DFT results

* polar orthorhombic (Pca21) ZrO₂ with Sr on 3.12% of the cation sites and compensating vacancies on 1.56% of the O sites, -1% biaxially strained (001) film, disorder represented by a single Zr₃₁SrO₆₃ SQS, concerted polarization flip via Pbcm as the oxygens pass between cations from one side of their plane to the other: r2SCAN (remark: the same calculation in r2SCAN+rVV10 missed its lab check; real films switch at far lower fields) intrinsic coercive field from the path's steepest slope (forward) 15.4 MV/cm, intrinsic coercive field from the path's steepest slope (backward) 15.4 MV/cm
* H at the (21-31) twin boundary in hcp Ru, interstitial, 3.21 solute atoms per nm²: r²SCAN + Landauer transport (remark: this method missed its lab check on pure metals' clean boundaries; may not be converged) specific resistance added to the clean boundary's 0.004 fΩ m², specific resistance 0.772 fΩ m², mean electron reflection probability 53.9 %, Landauer conductance per area 0.6984 ×10¹⁵ S/m²
* SiGe (space group F-43m), recoiling Ge atom, bonded to 4 Si, 144-atom cell at 0 K, kicked about 3° off [111], 68° from pointing at a bonded neighbour, on a line that passes 2.1 Å from the Si atom 4.1 Å ahead: r²SCAN molecular dynamics farthest excursion of the struck atom (after a recoil of 6.91 eV) 2.23 Å, farthest excursion of the struck atom (after a recoil of 8.29 eV) 2.59 Å, farthest excursion of the struck atom (after a recoil of 9.95 eV) 3.13 Å, farthest excursion of the struck atom (after a recoil of 11.9 eV) 5.22 Å, farthest excursion of the struck atom (after a recoil of 13.1 eV) 5.35 Å, farthest excursion of the struck atom (after a recoil of 14.3 eV) 5.50 Å
* gas-phase reaction TiCp(NMe2)3 + H2 → TiH(NMe2)3 + CpH: PBE0-D3(BJ) (remark: not checked against measurements) activation enthalpy at 298 K (one step, from separated reactants) 177.7 kJ/mol, activation entropy at 298 K and 1 bar (one step, from separated reactants) -107 J/(mol K)
* one Hf atom on a free-standing 1H-MoSe₂ sheet with an isolated Mo vacancy, as adsorbed, periodic sheet model with 80 atoms: HSE06+rVV10 on r²SCAN+rVV10 geometries highest filled level relative to the vacuum (on the atom's side) -4.63 eV, lowest empty level relative to the vacuum (on the atom's side) -4.06 eV
* Ta impurity at the bcc Mo Σ5 (310)[001] symmetric tilt GB, replacing Mo, 1.27 solute atoms per nm²: r2SCAN (remark: the solute's site lies off the boundary plane) shortest Ta-Mo distance 2.68 Å, Bader charge of the Ta solute 0.62 e, expansion normal to the boundary, relative to the clean one 0.02 Å
* clean Cu(111) surface, bis(ethylcyclopentadienyl)ruthenium adsorbed on a full inhibitor layer of methanesulfonic acid (bound by MeSO3H → CH3SO3* + ½ H2; 5.4 per nm²), A = 1.48 nm², P = 10 Pa: transition-state theory on r²SCAN+rVV10 (remark: not checked against measurements; the reference layer relaxed to a lower form; with estimated vibrations) log10 of the equilibrium fractional coverage by the intact molecule, ignoring reactions (250 °C) -8.8
* gallium nitride (space group P6₃mc), WZ, (0001)[11̄00] shear loading, other σij = 0: r2SCAN strain energy (at 1.4% shear strain) 0.7 meV/atom, strain energy (at 3.5% shear strain) 4.2 meV/atom, strain energy (at 7% shear strain) 16.7 meV/atom, strain energy (at 10.5% shear strain) 37.3 meV/atom, strain energy (at 14% shear strain) 65.5 meV/atom, strain energy (at 17.5% shear strain) 100.6 meV/atom